Calculated properties

Task: estimate the r2SCAN with spin-orbit coupling, by independent particles and with the shift to HSE06's gap, at 589 nm result for trigonal Cs3Sb2Br9 (space group P-3m1, No. 164) (gap: HSE06, wavelength: 589, thickness: 500).
Answer: refractive index at 589 nm including spin-orbit coupling (for photon energies below the direct gap) 2.39 and birefringence at 589 nm (if below the direct band gap, with SOC) 0.001